Task: estimate the rev-vdW-DF2 result for ordered Sb2Se1.5Te1.5 (#12).
Answer: cell volume per atom 30 Å^3/atom

Task: estimate the SevenNet-0 (machine-learned potential) result for Ni3Si5As (#156).
Answer: E_f -0.3 eV/atom

Task: estimate the GGA-PBEsol result for HfSn3O8 (P2/m) (+1.2% biaxial strain in the (001) plane).
Answer: electron effective mass m* 0.24 m₀

Q: What does GGA-PBEsol give for lead hafnium tin oxide (Pb2HfSnO6) (#107)?
A: The density ρ is 9.646 g/cc, the mean nearest-neighbour (NN) spacing is 2.137 angstrom, the a is 5.799 angstrom, the c lattice constant is 8.268 angstrom and the average of the 6 shortest interatomic distances from the Hf site is 2.073 angstrom.

Task: estimate the PET-OMat-S (machine-learned potential) result for ordered Ga0.75Al0.25P0.75As0.25 (#8) (ε_biax = +1.5% in the (001) plane).
Answer: strain energy per atom 4.148 meV/atom and direction-averaged in-plane stress σip (positive for tension) 2.021 GPa

In experiments on Tl (P63/mmc) at ambient pressure, the band gap is 0 eV (a metal, no gap).
Q: What does GGA-PBEsol give for Tl (P63/mmc) (at 1.5 GPa)?
A: The calculated energy gap is 0.0 eV.

Task: estimate the GGA-PBE result for the Pt-Ni-Cu compound PtNiCu (#156).
Answer: E_f 0.0 eV/atom

Q: What does GGA-PBE give for zirconium niobium carbide (Zr3NbC4) (#166) (ε_biax = +1% in the (0001) plane)?
A: The cell volume per atom is 13 Å^3/atom.

In experiments on CoFe (phase not stated), the saturation moment per atom is 2.4 μB (293 K).
Task: estimate the LDA result for the Co-Fe compound CoFe (#12).
Answer: magnetic moment 2.2 Bohr magnetons per atom

Q: What does PET-OMat-S (machine-learned potential) give for NbW2C2N (#156) ((0001) plane strained biaxially by +3%, remaining dimensions unchanged)?
A: The strain energy per atom is 47.76 meV/atom and the direction-averaged in-plane stress σip (positive for tension) is 21.98 GPa.

Task: estimate the PET-OMat-S (machine-learned potential) result for CdZn3SO3 (Pm) (+0.75% biaxial strain in the (001) plane) (remark: without LO-TO splitting).
Answer: highest optical phonon frequency at Γ 508 1/cm

Task: estimate the GGA-PBE result for Sn2GeC (#115).
Answer: E_f 0.6 eV/atom